DFT results

| Compound | Space group | Case | Theory | Remark | Result |
|---|---|---|---|---|---|
| PbSiSn2 | P-4m2 | - | r²SCAN | - | lowest optical phonon frequency at Γ (imaginary shown as negative) 38.16 cm⁻¹ |
| AgLi | Pm-3m | using the LiPt cell parameters | PBE | - | bulk modulus B0 110 GPa |
| Ge3Pd5Pt | Amm2 | biaxial ε∥ = -3%, (001) plane | PET-OMAD-S (machine-learned potential) | - | strain energy 11.15 meV/atom; average in-plane normal stress (+ tensile, − compressive) -3.858 GPa |
| IO4Tl | F-43m | - | r²SCAN | - | electron effective mass 1.04 m₀ |
| ordered In1.5Al0.5O3 | R3 | - | SevenNet-l3i5 (machine-learned potential) | - | formation energy per atom -1.88 eV/atom |
| BaO6SrZr2 | Fm-3m | P = 8 GPa | PBE | doubtful | hole effective mass (harmonic mean over directions) 1.249 m₀ |
| HfSe4Sn | P-3m1 | - | LDA (VWN) | - | calculated Eg^dir 0.823 eV |
| CSi3 | R3m | - | PBEsol | - | lowest optical phonon frequency at Γ (imaginary shown as negative) 132.4 cm⁻¹ |
| SSeSn | - | isolated sheet | PBE+SOC | - | ionization potential 6.06 eV |
| CdMgTe4Zn2 | Cm | - | PW91 | - | hole effective mass (harmonic mean over directions) 0.254 m₀ |
| Al4CuRu | P4/mmm | - | PBE | - | atomic volume 17.1 Å^3/atom |
| C3In2Mn5 | R-3m | - | PBE | - | cell length a 2.999 angstrom; c 45.91 angstrom |
| SnSi2Ge3 | Imm2 | -1.2% biaxial strain in the (001) plane | HSE06 | - | calculated Eg^dir 1.190 eV |
| PbSe | - | isolated sheet | r²SCAN | - | ionization potential 4.50 eV |
| In2S4Zn | - | isolated sheet, uniaxially strained by -3% along a shortest lattice vector | PET-OMat-S (machine-learned potential) | - | strain energy 4.852 meV/atom; uniaxial membrane stress (negative in compression) -2.737 N/m |
| Pd2Cu2InSnBi2 | P3m1 | +2.25% shear strain between [1-100] and [0001] | PET-OMat-S (machine-learned potential) | - | strain energy 0.969 meV/atom; tangential stress 0.669 GPa |